When the reaction Ru(CH2CHCH2)2(cod)* → Ru(CH2CHCH2)(CH2CCH2)(cod)* + H* on Ru(0001) precovered with 10.1 H per nm² (1.59 nm² cell, cod: 1,5-cyclooctadiene) is calculated with r2SCAN+rVV10//rev-vdW-DF2 (remark: the same calculation in rev-vdW-DF2 missed its lab check on clean surfaces' barriers; the search may have missed a lower arrangement of the layer), the activation barrier relative to the adsorbed reactant is 0.87 eV. When the reaction MoHCp(CO)3* → MoH(CO)3* + (Cp)* on Mo(110) precovered with 11.4 O per nm² (1.75 nm² cell) is calculated with r2SCAN+rVV10//rev-vdW-DF2 (remark: the same calculation in rev-vdW-DF2 missed its lab check on clean surfaces' barriers; a bond is so stretched that an adsorbate may be little more than its pieces; it may split as it lands; the layer has a lower arrangement that the search missed; the barrier may be far too high, as the path may not begin at the reactant's lowest pose; the layer rearranges into a higher form than its reference, and a lower one may exist; DFT didn't follow the whole path), the activation barrier relative to the adsorbed reactant is 4.40 eV. We ran r2SCAN+rVV10//rev-vdW-DF2 on Ir(acac)3* → Ir(acac)2* + acac* on acac-modified Ir(111) (acac coverage 1.9 nm⁻²) (1.61 nm² cell, acac: acetylacetonate) (remark: the same calculation in rev-vdW-DF2 missed its lab check on clean surfaces' barriers; an adsorbed state may be short-lived; the barrier may be too high, as the path starts above the reactants' lowest state; DFT didn't follow the whole path) and found that its activation barrier relative to the adsorbed reactant is 1.55 eV. We ran RPBE//rev-vdW-DF2 on the reaction Rh(CH2CHCH2)(CO)2* → Rh(CH2CHCH)(CO)2* + H* on Rh(100) (remark: it probably has a faster way to split) and found that its activation barrier relative to the adsorbed reactant is 0.38 eV and its transition-state energy referenced to the vapor-phase reactant is -1.34 eV.